Calculated properties

We ran r2SCAN meta-GGA on a near-interface H-decorated N_C defect in the polar-face SiO₂/4H-SiC stack (at a depth of 3.9 Å in 4H-SiC, measured from interface 1 between its Si face (0001) and SiO₂) (remark: one site in one model; the passivant doesn't stay bonded at the defect; its depth differs with its charge; the same calculation in HSE06 missed its lab check) and found that its E(+2/0) − EV in terms of the 4H-SiC valence band edge is 0.77 eV.

When (CH₃)₃CN ligand loss, Mo((CH₃)₃CN)2(N(CH₃)₂)2(ads) → Mo((CH₃)₃CN)(N(CH₃)₂)2(ads) + (CH₃)₃CN(ads), on Mo(321) with 16.2 B atoms/nm² preadsorbed (supercell area of 1.67 nm²) is calculated with optB88-vdW//rev-vdW-DF2 (remark: the same calculation in rev-vdW-DF2 missed its lab check on clean surfaces' barriers; the barrier may be far too high, as the path may not begin at the reactant's lowest pose; the surface itself rearranges; only an estimate, as no saddle converged; the clean surface's value is doubtful), the ΔEa,app (covered − clean), with gas-phase reference states is 0.83 eV.

When a defect pair of a Zr substitutional on Si and a C substitutional on Si in quartz (silicon dioxide) (space group P3₂21) (charge +1, spin 1/2, about C1 symmetry, nucleus: C with 3 O at 1.25 to 1.30 Å, part of the defect, 2.61 Å from the atom with the most spin) is calculated with r²SCAN on HSE06 geometries, the Voronoi spin population of the atom is 0.001 electrons.

When a-SiO₂ with one OH per six Si and one extra Rh atom (for q = 0, averaged over cells with only the lowest-energy site of each counted) is calculated with DD-PBE0 on r²SCAN geometries (remark: not checked against measurements; the glass is a bond-switching model), the solution energy with a gas-phase Rh atom as reference is -1.16 eV.

When a Be substitutional on Al in alpha-aluminium oxide (space group R3̄c) (charge 0, spin 1/2, about C1 symmetry, nucleus: Al with 6 O at 1.85 to 1.97 Å, 3.35 Å from the atom with the most spin) is calculated with HSE06 hybrid DFT (remark: the isotropic part lacks core polarization), the smallest-magnitude principal value of the ²⁷Al hyperfine tensor is -3.77 MHz, the principal ²⁷Al hyperfine coupling of second-largest magnitude is -4.90 MHz and the largest-magnitude principal component of A(²⁷Al) is -5.36 MHz.

When a single Mn_Ti substitution 2.2 Å below the (100) surface of TiN is calculated with rev-vdW-DF2, the maximal displacement magnitude among host atoms is 0.06 angstrom.

When a periodically ordered alloy containing 1 B_In per 8 In lattice sites in indium(III) phosphide (space group F4̄3m) (charge-neutral In₇BP₈ cell with F4̄3m symmetry, sheared on the (111) plane in the [112̄] direction, remaining stresses relaxed to zero) is calculated with r2SCAN meta-GGA (remark: not checked against measurements; earlier instabilities weren't tested), the relative change in theoretical shear strength compared with the undoped material is -7.6 %.

We ran TASK on an O vacancy near the interface of amorphous SiO₂ on monolayer MoS₂ (d = 3.2 Å from interface 2 into a-SiO₂, local coordination 2 × Si) (remark: one site in one model; one charge is only metastable; the same calculation in HSE06 missed its lab check) and found that its (+1/0) charge transition level above the VBM of monolayer MoS₂ is -1.24 eV.

We ran LAK on r²SCAN geometries on a Ga atom (bonded to 4 O; 2.66 Å from the defect) at interstitial H (charge +1; as a hydroxyl; nearest metals Ga at 2.3 Å, Zn at 2.4 Å, Zn at 2.5 Å, Ga at 2.7 Å and Ga at 2.8 Å) in amorphous Ga-Zn oxide (Ga:Zn = 1:1) (remark: such values missed their lab check; a learned potential made the glass) and found that its ⁷¹Ga C_Q is -13.2 MHz.

We ran r2SCAN meta-GGA on an N dangling bond plus added H (two Si back-bonds) near the Si₃N₄/Al₀.₂₅Ga₀.₇₅N polar-face interfaces (within amorphous Si₃N₄, 5.4 Å from interface 1 (Al₀.₂₅Ga₀.₇₅N (0001), metal face, against Si₃N₄)) (remark: one site in one model; a lower structure may be missing; a form with H as a separate proton is probably lower; not checked against measurements) and found that its H binding energy (positive if bound) relative to interstitial H 5.7 Å into amorphous Si₃N₄, Fermi level at the VBM of Al₀.₂₅Ga₀.₇₅N is 0.27 eV.

When a Ti substitutional on Zr in zirconium boride (space group P6/mmm) is calculated with r2SCAN meta-GGA (remark: not checked against measurements; may not be converged with the cell's size), the heat of solution of titanium (references: bulk Ti and bulk Zr) is 0.29 eV.

When Cu at the Rh(111)/N-terminated wurtzite AlN(0001̄) coincidence interface (solute at the most compressed of the Rh sites, 0.75 nm² of interface per solute, matching 4:3 surface unit cells, rotated 30°, AlN at -0.1% and -0.1% strain) is calculated with r2SCAN meta-GGA (remark: not checked against measurements; an idealized interface, with no sites tried inside the AlN), the energy change on moving the solute from a substitutional site in bulk Rh to the segregation site is -0.18 eV.

We ran r2SCAN meta-GGA on a Ga atom (bonded to 4 O; 2.74 Å from the defect) at an O vacancy (charge +2; the missing O was bonded to 3 Ga; nearest metals Ga at 2.1 Å, Ga at 2.6 Å, Ga at 2.7 Å, Ga at 2.9 Å and Ga at 3.8 Å) in amorphous Ga-Zn-O with Ga:Zn = 5:1 (remark: not checked against measurements; a learned potential made the glass; includes a lasting rearrangement of the glass; without the cell's charged background, about 0.2 eV higher per unit of positive charge; with the core hole its sign may differ) and found that its initial-state Ga 1s core-level shift (CLS) from the mean Ga binding energy in the defect-free film is -0.11 eV and its initial-state contribution to the Ga 1s binding energy shift, referenced to the same atom with no defect present is 0.18 eV.

When the gas-phase ligand exchange RuOF₄ + (CH₃)₂NNH₂ → RuO(CH₃N(CH₃)NH)F₃ + HF is calculated with transition-state theory with Eckart tunneling on PBE0-D3(BJ)//ωB97X-D3(BJ) (remark: the same calculation in ωB97M-V missed its lab check on rates; in ωB97M-V at 300 °C it's limited by collisions, so only an upper bound; overstated, as the saddle lies below the reactants), the log₁₀[k∞(100 °C)/(cm³ molec⁻¹ s⁻¹)] is -9.5, the log₁₀[k∞(200 °C)/(cm³ molec⁻¹ s⁻¹)] is -9.4, the log₁₀[k∞(300 °C)/(cm³ molec⁻¹ s⁻¹)] is -9.4 and the log₁₀[k∞(400 °C)/(cm³ molec⁻¹ s⁻¹)] is -9.4.

When a near-interface V_O–F defect in the a-Al₂O₃/β-Ga₂O₃(2̄01) stack (3.3 Å into β-Ga₂O₃ from interface 1) is calculated with HISS (remark: one site in one model; shallow levels aren't counted), the stable charge across the gap of β-Ga2O3 is 1 e.

When Cl loss from SiCl₄* to give SiCl₃* and Cl* on the Si-terminated (111) facet of CoSi₂ already carrying 5.4 Co adatoms per nm² (supercell area of 1.12 nm²) is calculated with harmonic transition-state theory on RPBE//rev-vdW-DF2 (remark: the program warned about an electronic state; the saddle is mainly another motion than the bond's breaking; may be too fast, as any rise to the separated fragments isn't counted), the log10 γ at 300 °C, γ = reaction probability per gas-surface collision is -7.9.

When the band of the bend of OH bonded to In and Zn (the higher in wavenumber of 2 such; one mode per cell) at the reacting site after the step O-H* + O-SiH2(NEt2)* → (O)2SiH2* + HNEt2 (earlier: SiH2(NEt2)2 binds at O-H and loses NEt2 as HNEt2) on amorphous InGaZnO4 with 6.9 OH per nm² (1.2 nm² cell) is calculated with r²SCAN+rVV10 (remark: not checked against measurements; one small patch, and a learned potential made the glass; the product may have lower forms), the integrated IR absorption intensity per cell, polarised along the surface normal is 1.0 km/mol.

When the recoil ejection of Hf from the surface of monoclinic HfO₂(1̄11) with oxygen replaced by sulfur at 0.8 per nm², starting from the clean surface (kick along the outward normal to the Hf atom, which has 5 Hf-O and 1 Hf-S bonds to the surface and lies 1.13 Å below the highest atom, 1.31 nm² cell at 0 K, one trajectory after a recoil of 17.93 eV, the departing fragment being the kicked atoms with any ligands that hung on them, less any that have broken away) is calculated with r²SCAN molecular dynamics, the greatest force pulling the departing fragment back is 7.41 eV/Å and the vertical rise of the escaping fragment at the force maximum is 2.58 angstrom.

We ran r2SCAN meta-GGA on the Si self-interstitial in 3C-carborundum (3C polytype, charge 0, C2v symmetry, local vibrational mode: the 4th highest of 4, mostly of atoms other than the defect's Si, in a phonon gap) (remark: its lab check passed, but had no case like this) and found that its harmonic wavenumber is 679 cm⁻¹.

We ran r2SCAN meta-GGA on an O atom (bonded to 3 Ga; 2.53 Å from the defect) at interstitial H (charge -1; as a hydroxyl; nearest metals Ga at 2.4 Å, Ga at 2.5 Å, Ga at 2.7 Å, Ga at 2.7 Å and Ga at 2.8 Å) in amorphous Ga2O3 (remark: not checked against measurements; a learned potential made the glass; metals trap two of the electrons; without the cell's charged background, about 0.2 eV higher per unit of positive charge; with the core hole its sign may differ) and found that its initial-state O 1s core-level shift (CLS) from the mean O binding energy in the defect-free film is 0.04 eV and its initial-state contribution to the O 1s binding energy shift, referenced to the same atom with no defect present is -0.25 eV.

We ran r²SCAN+rVV10//rev-vdW-DF2 on atomic O adsorbed on Ir(111) precovered with 7.8 CO per nm² (1.03 nm² cell) (remark: the same calculation in rev-vdW-DF2 missed its lab check on clean surfaces) and found that its formation energy referenced to gas-phase H₂O and H₂ is 0.67 eV and its coverage-induced change in adsorption energy from the clean surface (positive if weaker) is 0.24 eV.

When an O atom (bonded to 1 In and 2 Ga; 2.78 Å from the defect) at interstitial H (charge +1; as a hydroxyl; nearest metals Ga at 2.4 Å, Ga at 2.5 Å, In at 2.5 Å, Ga at 2.6 Å and In at 2.8 Å) in amorphous In-Ga-O with In:Ga = 1:2 is calculated with LAK on r²SCAN geometries (remark: such values missed their lab check; a learned potential made the glass), the C_Q(¹⁷O) is 5.46 MHz.

When the gas-phase protolysis WH2Br3 + H2 → WH3Br2 + HBr is calculated with ωB97M-V//ωB97X-D3(BJ) (remark: this method missed its lab check on activation energies; strong spin-orbit coupling is left out), the Δ‡H at 298 K (doublet PES, referenced to separated reactants) is 100.7 kJ/mol.

When an In atom (bonded to 6 O; 3.78 Å from the defect) at interstitial H (charge -1; as a hydroxyl; nearest metals Zn at 2.4 Å, Zn at 2.5 Å, In at 2.7 Å, In at 2.8 Å and In at 3.0 Å) in amorphous In-Zn-O with In:Zn = 2:1 is calculated with LAK on r²SCAN geometries (remark: such values missed their lab check, which had only other elements; a learned potential made the glass; metals trap two of the electrons, and in HSE06 such forms are almost never as stable as charge +1; includes a lasting rearrangement of the glass), the indium-115 quadrupolar coupling C_Q is -254 MHz.